DFT results

When a Ga atom (bonded to 4 O at 1.83 to 1.88 Å) in InGaZnO4 (amorphous, low density, 5.53 g/cm³) (pristine, quenched model 5) is calculated with HSE06 on r2SCAN geometries (remark: such values missed their lab check; a learned potential made the glass), the C_Q (e²qQ/h) of ⁷¹Ga is 14.1 MHz.